rev-vdW-DF2 predicts that Ir(C2H4)2(acac) adsorbed on Ir(111) precovered with 23.0 B per nm² (1.61 nm² cell, acac: acetylacetonate) (remark: the layer has a lower arrangement that the search missed; the search may have missed a lower arrangement of the layer) has a total net Bader charge summed over the adsorbate atoms of 0.02 e, a work-function difference between the surface with and without the adsorbate of -1.30 eV and a highest harmonic wavenumber of the adsorbate of 3117 cm-1.